C10H10N5O6V (P-1) by r²SCAN+rVV10 -> per-atom electron population of the occupied N(2p) states 3.7, occupied N 2p band center relative to the valence band maximum -4.85 eV, per-atom electron population of the occupied H(1s) states 0.6, occupied H 1s band center relative to the valence band maximum -6.29 eV
NaGaSiO4 (P63) by r²SCAN -> per-atom electron population of the occupied Ga(4s) states 0.5, occupied Ga 4s band center relative to the valence band maximum -5.94 eV, per-atom electron population of the occupied Ga(4p) states 0.8, occupied Ga 4p band center relative to the valence band maximum -3.45 eV, per-atom electron population of the occupied Si(3p) states 0.9, occupied Si 3p band center relative to the valence band maximum -3.55 eV
Cs6PbF8 (R-3) by r²SCAN -> per-atom electron population of the occupied F(2p) states 5.8, occupied F 2p band center relative to the valence band maximum -1.74 eV
NaNi2IO6 (R3) by r²SCAN+U -> per-atom electron population of the occupied Ni(3d) states 8.2, occupied Ni 3d band center relative to the valence band maximum -2.61 eV, per-atom electron population of the occupied I(5p) states 1.4, occupied I 5p band center relative to the valence band maximum -6.60 eV, per-atom electron population of the occupied O(2p) states 5.1, occupied O 2p band center relative to the valence band maximum -2.93 eV
Mg2B24C (P-4n2) by r²SCAN -> per-atom electron population of the occupied B(2p) states 2.4, occupied B 2p band center relative to the valence band maximum -4.76 eV, per-atom electron population of the occupied C(2p) states 3.5, occupied C 2p band center relative to the valence band maximum -3.79 eV
Ca3Ni4Si4 (Immm) by r²SCAN -> per-atom electron population of the occupied Ni(3d) states 9.0, occupied Ni 3d band center relative to the Fermi level -2.06 eV, per-atom electron population of the occupied Si(3p) states 3.4, occupied Si 3p band center relative to the Fermi level -2.99 eV
Ba8Ca2Mg (C2/m) by r²SCAN -> per-atom electron population of the occupied Ba(5p) states 6.0, occupied Ba 5p band center relative to the Fermi level -14.60 eV
C4H6N4O3S2 (P-1) by r²SCAN+rVV10 -> per-atom electron population of the occupied C(2p) states 2.5, occupied C 2p band center relative to the valence band maximum -5.01 eV, per-atom electron population of the occupied H(1s) states 0.6, occupied H 1s band center relative to the valence band maximum -5.92 eV, per-atom electron population of the occupied O(2p) states 4.7, occupied O 2p band center relative to the valence band maximum -3.15 eV
C2H8NCl (P21/m) by r²SCAN+rVV10 -> per-atom electron population of the occupied C(2p) states 3.1, occupied C 2p band center relative to the valence band maximum -4.00 eV, per-atom electron population of the occupied H(1s) states 0.6, occupied H 1s band center relative to the valence band maximum -4.99 eV, per-atom electron population of the occupied N(2p) states 3.9, occupied N 2p band center relative to the valence band maximum -6.90 eV
MnFe2 (C2/m) by r²SCAN -> per-atom electron population of the occupied Mn(3d) states 5.7, occupied Mn 3d band center relative to the Fermi level -2.78 eV, per-atom electron population of the occupied Fe(3d) states 6.8, occupied Fe 3d band center relative to the Fermi level -2.65 eV
ordered ScSb0.5P0.5 (R-3m) by r²SCAN -> per-atom electron population of the occupied P(3p) states 4.1, occupied P 3p band center relative to the Fermi level -3.00 eV
Ni4GeSi3 (P21/m) by r²SCAN -> per-atom electron population of the occupied Ni(3d) states 8.9, occupied Ni 3d band center relative to the Fermi level -2.95 eV, per-atom electron population of the occupied Ge(4s) states 1.5, occupied Ge 4s band center relative to the Fermi level -9.45 eV, per-atom electron population of the occupied Ge(4p) states 2.9, occupied Ge 4p band center relative to the Fermi level -4.59 eV
Rb2YPuO6 (Fm-3m) by r²SCAN+U -> per-atom electron population of the occupied Rb(4p) states 5.9, occupied Rb 4p band center relative to the valence band maximum -8.48 eV, per-atom electron population of the occupied Y(4d) states 1.2, occupied Y 4d band center relative to the valence band maximum -2.22 eV, per-atom electron population of the occupied Pu(6d) states 1.7, occupied Pu 6d band center relative to the valence band maximum -2.74 eV
BaSr5Ca2 (Pbam) by r²SCAN -> per-atom electron population of the occupied Ba(5p) states 6.0, occupied Ba 5p band center relative to the Fermi level -14.61 eV
ScFe4Ge6 (Fmm2) by r²SCAN -> per-atom electron population of the occupied Ge(4p) states 2.8, occupied Ge 4p band center relative to the Fermi level -3.69 eV
Co5PdPt2 (I4/mmm) by r²SCAN -> per-atom electron population of the occupied Co(3d) states 7.7, occupied Co 3d band center relative to the Fermi level -2.73 eV, per-atom electron population of the occupied Pd(4d) states 9.3, occupied Pd 4d band center relative to the Fermi level -3.79 eV, per-atom electron population of the occupied Pt(5d) states 9.0, occupied Pt 5d band center relative to the Fermi level -3.86 eV